DFT results

Crystal  Case  Theory  Remark  E<sub>t</sub> − E<sub>v</sub> (0/-1), a-HfO<sub>2</sub> [eV]  E<sub>t</sub> − E<sub>v</sub> (0/-2), a-HfO<sub>2</sub> [eV]
an O vacancy with 2 Al in place of 2 Hf beside it near the interface of amorphous HfO2 on amorphous SiO2  1.2 Å into the amorphous HfO2 from interface 1  DFT-r2SCAN  one site in one model; one charge is only metastable; the glass itself may hold the carrier; a nearby site is lower; a lower state of another sort isn't counted; includes a wider rearrangement of the stack; the same calculation in HSE06 missed its lab check  5.39  4.68